DFT results

PtFe3 (0001) surface [P6_3/mmc], t_film = 10.6 Å; MEAM (force field); γ_surf: 2.32 J/m²
ordered Cd0.8Zn0.2S (100) surface [Imm2], t_film = 8.1 Å; HSEsol; CBM depth below vacuum: 3.96 eV
SnHfS4 [Imma], In dopant on a Hf site, 1/4 substitution; MS2 (remark: doubtful: it includes the strain energy of another functional's geometry); energy of substitution: 4.20 eV
potassium trifluorostannate(II) (KSnF3) [P2_1/m], Na dopant on a K site, 1/6 substitution; GGA-PBEsol; theoretical largest energy gap near the Fermi level: 3.391 eV; theoretical energy separation between the highest filled and lowest empty states: 3.391 eV
Zr2Ti2C3 [C2/m]; r2SCAN+rVV10; enthalpy of formation: -0.99 eV/atom
ordered Sn0.25Ge0.75S0.25Te0.5Se0.25 [P1]; SG4; V/N: 24.2 Å^3/atom
ordered TiBr0.5I2.5 [Amm2], Cl dopant on an I site (site 3 of 3), 1/20 substitution; LDA; M_tot per cell: 4 Bohr magnetons; largest single-site spin moment (m_max): 0.550 Bohr magnetons
Sr6Sb3O2, (101) slab, about 15 Å thick, orientation given in the ordered crystal's axes, with carbon in place of the outermost oxygen; HSEsol; N(E) within ~0.2 eV of EF: 0.616 states/eV per atom
AuRhSr2N [P4/mmm], C dopant on a N site, 1/6 substitution; r²SCAN; N(E) within ~0.4 eV of EF: 0.370 states/eV per atom
InSc4Y2N7 [C2/m], neutral vacancy on the Sc sublattice (site 1 of 2), supercell size: 42 atoms, reference: pure elements; SevenNet-0 (machine-learned potential); E_f: 6.54 eV
WTaS2Se2 [Cm], 2D sheet, 2-layer slab; r2SCAN+D3(BJ); cleavage energy: 0.54 J/m²
In5Ti2 [P4/mbm], Zr dopant on a Ti site, x_Zr = 12.5%; GGA-PBEsol; N(E) within ~0.4 eV of EF: 0.658 states/eV per atom